Simulation summary

## bare (-111) surface of monoclinic ZrO2, surface Zr atom (bonded to 6 O and H, and to C of the adsorbate; 1.5 Å below the adsorbate-free surface's top heavy atom) beside intact adsorbed Zr(NEtMe)4, surface coverage 0.75 nm⁻²
HSE06 ΔSCF on r2SCAN+rVV10 geometries results
remark: its lab check passed, but had no case like this; less sure, as electrons probably drifted into a level that the hole pulls down; less sure for a transition metal in a compound
Zr 3d5/2 CLS relative to the substrate component: -0.04 eV